First-principles data

Crystal  Space group  System  Functional  Result
Mo4AlS8  I-4m2  -  DFT (LDA)  density of states within about 0.4 eV of the Fermi energy 0.522 states/eV per atom; highest spin magnetic moment among all atomic sites 0.000 μB
Ti2Al3Pt3 intermetallic  No. 59  -  r2SCAN+D3(BJ)  density of states within about 0.4 eV of the Fermi energy 0.609 states/eV per atom
Sc4IrAl3  Pmmm  neutral Sc-on-Ir antisite, 32-atom cell  r2SCAN+SOC  density of states within about 0.4 eV of the Fermi energy 0.560 states/eV per atom
RuCu3Al8  Pm-3m  neutral Ru-on-Al antisite, 24-atom cell  DFT-PBEsol  density of states within about 0.4 eV of the Fermi energy 0.419 states/eV per atom